## monoclinic LuY3O6 in C2, No. 5
DFT-r2SCAN results
oxygen 2p occupation number per atom: 4.9
O 2p-band center vs. VBM (occupied states): -1.59 eV

## tetragonal Mn2RuZnN in P4/mmm, No. 123
DFT-r2SCAN results
absorption cross section per particle volume (C_abs/V) for a small sphere immersed in water, 400 to 700 nm: 14 μm²/μm³
absorption cross section per particle volume (C_abs/V) for a small sphere immersed in water, 700 to 1350 nm: 4.8 μm²/μm³